{"formula": "Ca₄Cu", "sg": "Cc", "case": "Zn-for-Cu substitution, site fraction 1/6", "xc": "PET-OMat-S (machine-learned potential)", "substitution energy [eV]": -0.32}